Calculated properties

HfNb2IrO8 [Cmmm], (010) surface, 10.2 Å film; GGA-PBEsol; surface energy γ 0.80 J m-2
hexagonal Cu4 Hf3 Si2 [P-62m], (10-10) facet, slab thickness = 16.2 Å; r²SCAN; surface energy γ 2.37 J m-2
tetragonal Rh1 Ta5 [P4/mmm], (110) facet, slab thickness = 4.6 Å; HSE06 (remark: doubtful: it includes the strain energy of another functional's geometry); surface energy γ 2.69 J m-2
hexagonal Au1 C2 Li1 [P-6m2], (11-20) facet, slab thickness = 5.6 Å; HSE06; surface energy γ 0.25 J m-2
tetragonal Cu1 Ti2 W1 [P4/mmm], (110) facet, slab thickness = 6.7 Å; EAM (force field); surface energy γ 1.75 J m-2
tetragonal Ir1 O4 Ru1 [I4₁md], (100) facet, slab thickness = 9.5 Å; HSE06 (remark: doubtful: it includes the strain energy of another functional's geometry); surface energy γ 1.64 J m-2
orthorhombic Pd1 Y3 [Pnma], (100) facet, slab thickness = 3.5 Å; r²SCAN (remark: doubtful: it includes the strain energy of another functional's geometry); surface energy γ 1.19 J m-2
rhombohedral Co2 Fe1 Ni2 [R3m], (11-20) facet, slab thickness = 6.1 Å; LDA (remark: doubtful: it includes the strain energy of another functional's geometry); surface energy γ 3.30 J m-2
tetragonal Al2 Zr3 [P4₂/mnm], (100) facet, slab thickness = 15.2 Å; LDA (remark: doubtful: it includes the strain energy of another functional's geometry); surface energy γ 2.11 J m-2
tetragonal Cu1 Nb2 [I4/mcm], (101) facet, slab thickness = 9.5 Å; HSE06 (remark: doubtful: it includes the strain energy of another functional's geometry); surface energy γ 2.35 J m-2
orthorhombic As1 Ga1 In4 P4 [Imm2], (100) facet, slab thickness = 4.1 Å; PET-OMAD-S (machine-learned potential); surface energy γ 0.57 J m-2
double perovskite LiLa₂NbO₆, (010) facet, slab thickness = 8.6 Å; HISS (remark: doubtful: it includes the strain energy of another functional's geometry); surface energy γ 1.09 J m-2
Cs2Ga2As2O [C2/m], (110) surface, 3.8 Å film; LDA (remark: doubtful: it includes the strain energy of another functional's geometry); surface energy γ 0.39 J m-2
tetragonal Sb2 Sn1 Zn2 [I4cm], (100) facet, slab thickness = 4.2 Å; HSE06 (remark: doubtful: it includes the strain energy of another functional's geometry); surface energy γ 0.37 J m-2
Mg3Zn2In [P4/mmm], (110) surface, 6.9 Å film; PET-OMat-S (machine-learned potential) (remark: doubtful: the cells may differ in a second way, such as a distortion that only some of them made, so their differences needn't come from the stated change); surface energy γ 0.56 J m-2
orthorhombic Ge1 Mo1 Zr1 [Pnma], (010) facet, slab thickness = 7.1 Å; r²SCAN; surface energy γ 2.33 J m-2
tetragonal Ca1 Ni1 O3 [I4/mcm], (100) facet, slab thickness = 10.1 Å; r²SCAN; surface energy γ 1.05 J m-2
orthorhombic Ag3 Au1 S2 [Ibam], (010) facet, slab thickness = 19.0 Å; HSE06; surface energy γ 0.15 J m-2
Ti2Ru3Ga [P4/mmm], (101) surface, 11.5 Å film; HSE12s (remark: doubtful: it includes the strain energy of another functional's geometry); surface energy γ 3.08 J m-2
orthorhombic Cs1 N1 O3 Os1 [Pnma], (010) facet, slab thickness = 7.3 Å; GGA-PBEsol; surface energy γ 0.09 J m-2
orthorhombic Al3 Cu1 Pt4 [Fmmm], (100) facet, slab thickness = 7.9 Å; HSE06 (remark: doubtful: it includes the strain energy of another functional's geometry); surface energy γ 1.75 J m-2
trigonal La2 Sr1 [P-3m1], (10-11) facet, slab thickness = 15.5 Å; SevenNet-0 (machine-learned potential); surface energy γ 0.21 J m-2
tetragonal Ir2 Mg1 O6 [P4₂/mnm], (001) facet, slab thickness = 18.5 Å; HSE06 (remark: doubtful: it includes the strain energy of another functional's geometry); surface energy γ 2.10 J m-2
ZrNbNiP [P21/m], (010) surface, 8.9 Å film; PET-OMat-S (machine-learned potential); surface energy γ 2.15 J m-2
monoclinic Pd1 Pt1 Te4 [C2/m], (110) facet, slab thickness = 4.0 Å; HSE06 (remark: doubtful: it includes the strain energy of another functional's geometry); surface energy γ 0.46 J m-2
rhombohedral dirubidium oxide (Rb₂O) [R-3m], (11-20) facet, slab thickness = 4.2 Å; PET-OMat-S (machine-learned potential) (remark: doubtful: the cells may differ in a second way, such as a distortion that only some of them made, so their differences needn't come from the stated change); surface energy γ 0.11 J m-2
indium(III) phosphide (InP), (110) facet, slab thickness = 6.2 Å; GGA-PBEsol; surface energy γ 0.74 J m-2 [measured: surface energy = 0.86 J/m² (single crystal, (110) face, indentation bend fracture)]
rhombohedral In1 Mg2 N1 [R-3m], (11-20) facet, slab thickness = 9.6 Å; r2SCAN+D3(BJ)-ATM; surface energy γ 1.33 J m-2
rhombohedral Hg4 Se2 Te3 Zn1 [R3m], (11-20) facet, slab thickness = 6.6 Å; PET-MAD-S 1.6 (machine-learned potential); surface energy γ 0.19 J m-2
MgTi5 [P-6m2], (11-20) surface, 5.8 Å film; GGA-PBEsol; surface energy γ 1.77 J m-2
tetragonal Al4 As3 Ga1 Sb2 [I-4m2], (100) facet, slab thickness = 8.3 Å; r2SCAN+D3(BJ)-ATM+SOC (remark: doubtful: it includes the strain energy of another functional's geometry); surface energy γ 0.80 J m-2
tetragonal Ca1 Sb1 Sr1 [I4/mmm], (100) facet, slab thickness = 4.8 Å; r²SCAN; surface energy γ 0.55 J m-2